Rh (fcc) sigma-7 (321)[-111] symmetric tilt grain boundary with P solute, solute swapped for a Rh atom 1.9 Å from the plane of the boundary, one per 0.81 nm² of boundary area | r2SCAN (remark: this method missed its lab check) | segregation energy from substitutional solution in bulk rhodium (negative when the solute is bound) -0.53 eV
Mo at the coincidence interface of Rh(111) with O-terminated α-quartz SiO2(0001), one solute atom per 0.81 nm², matched at 13:4 surface cells, rotated by 13.9°, SiO2 strained by -1.5% and -1.5% | PBEsol (remark: not checked against measurements; an idealized interface, with no sites tried inside the SiO2) | min E_seg vs. substitutional solute in bulk Rh (E_seg < 0: segregation favored) -1.06 eV